First-principles data

orpiment (As2S3), S-site P, Wyck. 4e, frac. coords 0.17 0.1 0.15, defect's lowest-energy growth limit / r²SCAN+rVV10 with HSE06 band edges / defect formation enthalpy with the Fermi energy at midgap 1.69 eV
rhombohedral MgGa2Se2S2 [No. 166], H at an interstitial site, growth conditions giving the lowest defect formation energy / r²SCAN+rVV10 with HSE06 band edges / defect formation enthalpy with the Fermi energy at midgap 1.06 eV
orthorhombic CuC2N3 [No. 63], neutral C vacancy defect, carbon-rich environment / r²SCAN+rVV10 / defect formation energy 0.77 eV
BaSrCa2Te4 [P2/m], (31-1) surface, ending in SrCaTe2 (out of BaSrCa2Te4) over BaSrCa2Te4, from the bulk band edges / HSE / ionization potential (IP) 4.92 eV
Ni2Pt [C2/m], (001) surface, ending in half a plane of Ni over Ni and Pt / r²SCAN / change in distance of the outermost Ni atoms from the slab midplane on relaxation -0.29 Å
orthorhombic KTaP2O6(P2O7) [No. 19], neutral O vacancy defect, 4a position, fractional coordinates 0.15, 0.94, 0.09, oxygen-rich environment / r²SCAN / defect formation energy 3.56 eV
orthorhombic RhBi3(001) surface [No. 62], Bi-terminated, with Bi and Bi beneath / r²SCAN+rVV10 / change in distance of the outermost Bi atoms from the slab midplane on relaxation -0.01 Å
SnGeTe2 [R3m], Ga on Ge's site / r²SCAN+rVV10 with HSE06 band edges / donor level (+/0) above Ev 0.00 eV / donor level (+/0) below Ec 0.28 eV / acceptor level (0/-) above Ev 0.10 eV / acceptor level (0/-) below Ec 0.18 eV
wurtzite GaN [No. 186], complex formed by Ga-site Ca and a Ga vacancy defect / HSE (remark: the host may rearrange around Ca_Ga–v_Ga(-1); Ca_Ga–v_Ga can rearrange into a lower defect) / metastable double acceptor level (-/2-) above Ev 2.41 eV / metastable double acceptor level (-/2-) below Ec 0.79 eV
orthorhombic TlPbI3(001) surface [No. 63], terminated by a half-occupied layer of TlI, with I beneath / r²SCAN+rVV10 / γ_surf 0.24 J m⁻²
beta-Li3TaO4(001) surface [No. 15], Li3TaO4-terminated, with Li3TaO4 beneath / r²SCAN / energy of filled surface states above the top of the valence band 0.49 eV / average surface stress (fxx + fyy)/2 (positive in tension) 2.1 N/m
orthorhombic BaThBr6 [No. 51], Ba-on-Th antisite / r²SCAN+rVV10 with HSE06 band edges (remark: further charges may be stable) / no. of unpaired electrons for defect charge -1 1 / no. of unpaired electrons for defect charge -2 0.00
cubic Sr2CoTaO6 [No. 225] / r²SCAN / calculated minimum vertical gap between the valence and conduction bands 1.70 eV / calculated band gap including spin-orbit coupling 1.67 eV
bonshtedtite (Na3Fe(CO3)(PO4)), (001) surface plane, NaO-terminated, with C and O beneath / r²SCAN+U / γ_surf 0.68 J m⁻²
TlTaS3 [Pnma], Cl on S's site, site 4c at 0.25 0.25 0.79, in the growth that favours it most / r²SCAN with HSE06 band edges / formation energy at the VBM for charge state +1 -0.71 eV / formation energy at the VBM for charge state 0 0.38 eV
4H-SiC [P63mc], interstitial C next to interstitial H / HSE (remark: shallow levels aren't counted) / highest thermodynamically stable charge state 1 e / lowest stable charge state -1 e
orthorhombic Zr3NiO(001) surface [No. 63], terminated by a half-occupied layer of O, with Zr beneath / r²SCAN / change in distance of the outermost O atoms from the slab midplane on relaxation -0.25 Å
rhombohedral Sr3Sc4O9 [No. 146], O vacancy defect, 9b site (0.01, 0.57, 0.03) / r²SCAN with HSE06 band edges (remark: The perfect crystal gains by a distortion that a defect or a carrier set off in another calculation, so it is probably unstable at 0 K, and these numbers are for the undistorted form) / double donor level (2+/+) above Ev 3.60 eV / double donor level (2+/+) below Ec 1.47 eV / donor level (+/0) above Ev 4.05 eV / donor level (+/0) below Ec 1.01 eV / acceptor level (0/-) above Ev 4.59 eV / acceptor level (0/-) below Ec 0.48 eV
monoclinic AlTaO4 [No. 12], Ta vacancy defect, growth conditions giving the lowest defect formation energy / r²SCAN with HSE06 band edges / formation energy at the VBM for charge state -4 19.05 eV / formation energy at the VBM for charge state -5 22.54 eV
δ′-Ti2N(001) surface [No. 141], Ti-terminated, with N beneath / r²SCAN / change in distance of the outermost Ti atoms from the slab midplane on relaxation -0.25 Å
monoclinic YbBiCl6 [No. 5] / r²SCAN+rVV10 / closest Yb–Cl contact distance 2.60 Å / closest Bi–Cl contact distance 2.71 Å
monoclinic Zn3Mn3O8(001) surface [No. 12], Mn-terminated, with Zn beneath, from the bulk band edges / r²SCAN / electron affinity χ 2.37 eV
orthorhombic NdRhSi2(110) surface [No. 63], Nd-terminated, with Si beneath / r²SCAN / average surface stress (fxx + fyy)/2 (positive in tension) 1.6 N/m
C8H24Cl4N2Pb [Cmc21], (100) surface, ending in H over 2 H, C and C, from the bulk band edges / HSE / ionization potential (IP) 5.83 eV